Calculations on AuKC3 [P-3m1, trigonal] with r²SCAN+rVV10, from the optical spectrum yield a plasma energy of the free electrons of 4.19 eV.

Calculations on CdSb7As [Cm] (wavelength: 633, thickness: 10) with r²SCAN+rVV10, from the optical spectrum yield a plasma energy of the free electrons of 1.65 eV.